Simulation summary

Task: estimate the WC result for RuPd3Al4 (space group Im-3m) (remark: doubtful: it includes the strain energy of another functional's geometry).
Answer: energy of mixing ΔE_mix (reference states: PdAl and RuAl, both in space group Pm-3m) -24.25 meV atom⁻¹